DFT results

compound & symmetry & system & method & result \\
\hline
Zr$_5$Pb$_3$Sb & P6$_3$/mcm, No. 193 & Al$_{\mathrm{Pb}}$, on 1 of 12 sublattice sites & r²SCAN+SOC & average DOS within approximately ±0.4 eV of the Fermi level 0.500 states/eV per atom \\
Ta$_4$Al$_5$ & I4/mmm, No. 139 & Sn$_{\mathrm{Al}}$ (next to 8 Al and 4 Ta), on 1 of 15 sublattice sites & r2SCAN meta-GGA & average DOS within approximately ±0.4 eV of the Fermi level 0.410 states/eV per atom \\
Zr$_2$CoS$_4$ & Cm, No. 8 & P$_{\mathrm{S}}$ (site 4 of 4), 25% P-doped & r2SCAN meta-GGA & average DOS within approximately ±0.4 eV of the Fermi level 0.237 states/eV per atom; spin polarization near the Fermi level -45.00 %; total magnetization of the cell 2.026 μ_B; maximum local spin moment 1.885 μ_B \\
Ta2Nb2Mn & I4/mmm & neutral Ta vacancy, 25-atom cell & v2-sregTM & average DOS within approximately ±0.4 eV of the Fermi level 1.030 states/eV per atom \\
Y$_2$RuNi$_3$P$_4$ & P-4m2, No. 115 & neutral P$_{\mathrm{i}}$, 30-atom host supercell & HSE06 hybrid DFT & average DOS within approximately ±0.4 eV of the Fermi level 0.303 states/eV per atom \\
ordered PtSe$_{1.5}$Te$_{0.5}$ & P2/m, No. 10 & - & optB88-vdW & average DOS within approximately ±0.4 eV of the Fermi level 0.306 states/eV per atom \\
Nb$_3$Te$_2$ & I4/mmm, No. 139 & - & r²SCAN+rVV10 & average DOS within approximately ±0.4 eV of the Fermi level 0.517 states/eV per atom \\
Nb$_6$CuAs$_2$ & P-62m, No. 189 & - & HSE06 hybrid DFT & average DOS within approximately ±0.4 eV of the Fermi level 0.617 states/eV per atom; Γ-point frequency of the computational cell's topmost phonon branch 296.1 cm-1 \\
Ba$_6$RhPd & C2/m, No. 12 & neutral V$_{\mathrm{Ba}}$ (site 1 of 2), 32-atom host supercell & r²SCAN+SOC & average DOS within approximately ±0.4 eV of the Fermi level 0.779 states/eV per atom \\
Ce$_2$Si$_7$ & Cmmm, No. 65 & Ga$_{\mathrm{Si}}$ (4-fold site), on 1 of 28 sublattice sites & HSEsol & average DOS within approximately ±0.4 eV of the Fermi level 0.555 states/eV per atom \\
MgRuNiAl & F-43m, No. 216 & - & HSE06 hybrid DFT & average DOS within approximately ±0.4 eV of the Fermi level 0.296 states/eV per atom \\
LaCuPdSb$_2$ & Cmme, No. 67 & In$_{\mathrm{Sb}}$ (4-fold site), on 1 of 12 sublattice sites & HSE06 hybrid DFT & average DOS within approximately ±0.4 eV of the Fermi level 0.325 states/eV per atom \\